| crystal | space group | functional | remark | ω_max(Γ) [cm^-1] |
|---|---|---|---|---|
| GaB4N4Sb | Imm2, orthorhombic | r2SCAN | without LO-TO splitting | 1105 |